Q: What does RPBE//rev-vdW-DF2 give for the reaction Ru(CH3C(O)CHC(CH2)O)(acac)2* → Ru(acac)2* + CH3C(O)CHC(CH2)O* on Ru(0001) precovered with 15.7 Si per nm² (1.59 nm² cell, acac: acetylacetonate) (remark: the search may have missed a lower arrangement of the layer; it binds differently on the clean surface; the clean surface's cell may differ in width)?
A: The ΔΔE_TS (covered − clean, each vs. gas phase) is -0.56 eV.

Task: estimate the RPBE//rev-vdW-DF2 result for HCOOH(a) → HCO(a) + OH(a) on Rh(111) precovered with 9.9 × 10¹⁴ CO/cm² (1.01 nm² cell) (remark: the barrier may be too high, as the path starts above the reactants' lowest state; the clean surface's value is doubtful).
Answer: ΔΔE_TS (covered − clean, each vs. gas phase) 1.49 eV

Q: What does optB88-vdW//rev-vdW-DF2 give for the reaction SiI* + H* → HI* + Si* on Si-terminated tetragonal MoSi2(112) precovered with 7.3 Si per nm² (1.24 nm² cell) (remark: the same calculation in rev-vdW-DF2 missed its lab check on clean surfaces' barriers; the search may have missed a lower arrangement of the layer; only an estimate, as no saddle converged; the clean surface's value is doubtful)?
A: The ΔΔE_TS (covered − clean, each vs. gas phase) is 1.49 eV.

Task: estimate the r2SCAN+rVV10//rev-vdW-DF2 result for surface dissociation of HI* to H* + I* on Mo(110) precovered by iodine (6.2 atoms nm⁻²) (1.12 nm² cell) (remark: the same calculation in rev-vdW-DF2 missed its lab check on clean surfaces' barriers; the clean surface's value is doubtful).
Answer: ΔΔE_TS (covered − clean, each vs. gas phase) 0.80 eV